{"formula": "fcc Ir Σ3(112)[1-10] symmetrical tilt grain boundary with Ti solute", "case": "preferred segregation site, areal solute density 1/0.72 nm⁻²", "xc": "r²SCAN", "closest Ti-Ir separation at the solute atom [Å]": 2.66, "Bader charge on the Ti solute atom [e]": 1.61, "Voronoi cell volume of the Ti solute [Å³]": 14.0}